r2SCAN+rVV10 gives As substituting for Ni in 2H-BaNiO3 in P63/mmc (1 in 6) a net magnetic moment of the simulation cell (spin only) of 1 μ_B and a highest spin moment of any atom of 0.475 μ_B.
DFT (r2SCAN) gives V_Sc× in ScAuO3 in Cmmm (30 atoms per supercell) a net magnetic moment of the simulation cell (spin only) of 3 μ_B and a highest spin moment of any atom of 0.453 μ_B.
rVV10 gives V substituting for Zr in Hf2ZrS3Se3 in R3 (1 in 4) a net magnetic moment of the simulation cell (spin only) of 1 μ_B and a highest spin moment of any atom of 1.072 μ_B.
DFT (LDA) gives Bi substituting for Se in PdSiS2Se in C2/m (1 in 6) a net magnetic moment of the simulation cell (spin only) of 0.981 μ_B and a highest spin moment of any atom of 0.163 μ_B.